Formula	Space group	System	Functional	Remark	Result
a-TiO2 slab with 4.1 surface OH per nm²	-	reaction EtOH → OEt* + H* (by O-H scission; EtOH = ethanol), 1.46 nm² cell	r2SCAN+rVV10	not checked against measurements; one patch of a glass that a learned potential made	ΔE_rxn (separated reactants → adsorbed products) -0.66 eV
hydroxylated monoclinic HfO2(-111) surface (2.3 terminal OH/nm², 2.3 bridging OH/nm²)	-	Hf atom (in C12H30HfN3; bonded to 3 N and C, and to 2 O of the surface) of the adsorbed product of the step O-H* + Hf(NEt2)4 → O-Hf(NEt2)3* + HNEt2, coverage 0.76 per nm²	r2SCAN ΔSCF on r2SCAN+rVV10 geometries	not checked against measurements; the product may have lower forms; less sure for a transition metal in a compound	core-level Hf 4f7/2 binding-energy shift (relative to Hf bonded to 4 N in gaseous Hf(NEt2)4) 0.61 eV; initial-state part of the Hf 4f7/2 shift (relative to Hf bonded to 4 N in gaseous Hf(NEt2)4) 1.43 eV; final-state (screening) part of the Hf 4f7/2 shift (relative to Hf bonded to 4 N in gaseous Hf(NEt2)4) -0.82 eV
gaseous SbO2	-	name: antimony dioxide	ωB97X-D3(BJ)	-	Hirshfeld atomic charge of Sb 0.64 e; lowest O Hirshfeld atomic charge -0.43 e; maximum Hirshfeld partial charge among the O atoms -0.21 e; spin population (Hirshfeld) of the antimony atom 0.04; lowest spin population on an individual oxygen atom from Hirshfeld analysis 0.04; highest O Hirshfeld spin population 0.92
C2H2* dissociation to CHC* and H* on the Al/Ni-terminated NiAl(110) surface at a preadsorbed Al coverage of 12.8 nm⁻²	-	0.94 nm² cell	RPBE//rev-vdW-DF2	not checked against measurements; an adsorbed state may be short-lived	reaction energy relative to isolated adsorbed species, without coadsorbate interactions 0.99 eV
vacancy-compensated Mn-doped HfO2 (monoclinic, P21/c) with 9.38% Mn on cation sites and 4.69% vacancies on O sites	-	stress-free, one quasi-random Hf29Mn3O61 cell	r2SCAN+rVV10	not checked against measurements; the polar phase is strongly distorted	relative energy with respect to the ferroelectric Pca2_1 phase -28.1 meV per formula unit
SiO2	P3121, trigonal	α-quartz structure, in tension along [10-1-1], other stresses relaxed	r2SCAN	the indices depend on the axes' setting, which may be turned 180° about c from the usual one; past the peak, where the crystal may have given way	σ_true at 5% tensile strain 4.64 GPa
the second intermediate in the aqueous cleavage of the Si-O bond of Si(OH)3-OHf(OH)3 (a cluster model of a silicate of Hf) by acid hydrolysis with H3O⁺	-	3 further explicit waters, etchant at 1 mol/L, associative path; at this point: adduct	ωB97M-V/SMD//B3LYP-D4	-	Si(central)–O(leaving) Wiberg index 0.44; IAO charge on the central Si atom 1.88 e; q_IAO(leaving O) -0.82 e
a-In–Ga–Zn–O with cation ratio In:Ga:Zn = 4:2:3	-	Ga atom (neighbours O at 1.83, 1.84 and 1.87 Å; H at 1.64 Å; nearest metal Ga at 3.18 Å; 1.64 Å from the defect) at an O vacancy holding one H (charge +1; as H on metal; the missing O was bonded to 2 In and 2 Ga; nearest metals Ga at 1.8 Å, Ga at 2.1 Å, In at 2.5 Å, In at 2.5 Å and Zn at 3.2 Å)	LAK ΔSCF on r2SCAN geometries	not checked against measurements; a learned potential made the glass; without the cell's charged background, about 0.2 eV higher per unit of positive charge	Ga 2p binding energy relative to the average for gallium in the defect-free film 0.23 eV